First-principles data

a free-standing (110) film of 12 cation layers cut from tetragonal (P42/nmc) Hf0.5Zr0.5O2, indexed on a 3.6 × 3.6 × 5.2 Å cell, Hf and Zr in alternate planes, bare by r2SCAN+rVV10 (remark: not checked against measurements; it may have no barrier to the lower form; only metastable) → cation layer 1 effective coordination number (layers numbered from the surface, mean of top and bottom) 4.8, cation layer 2 effective coordination number (layers numbered from the surface, mean of top and bottom) 6.2, cation layer 3 effective coordination number (layers numbered from the surface, mean of top and bottom) 6.6, cation layer 4 effective coordination number (layers numbered from the surface, mean of top and bottom) 6.6, cation layer 5 effective coordination number (layers numbered from the surface, mean of top and bottom) 6.8, cation layer 6 effective coordination number (layers numbered from the surface, mean of top and bottom) 6.6
(0001) slab in vacuum with 6 cation layers cleaved from bulk wurtzite ZnO (space group P6_3mc), 2×2 periodicity, ion pairs adsorbed at 2 per 36 Å², OH⁻ on the positive side and H⁺ on the negative side by r2SCAN+rVV10 (remark: not checked against measurements) → effective coordination number CN_eff for cation plane 1, starting from the surface with positive polarization charge 4.3, effective coordination number CN_eff for cation plane 2, starting from the surface with positive polarization charge 4.0, effective coordination number CN_eff for cation plane 3, starting from the surface with positive polarization charge 4.0, effective coordination number CN_eff for cation plane 4, starting from the surface with positive polarization charge 4.0, effective coordination number CN_eff for cation plane 5, starting from the surface with positive polarization charge 4.0, effective coordination number CN_eff for cation plane 6, starting from the surface with positive polarization charge 3.8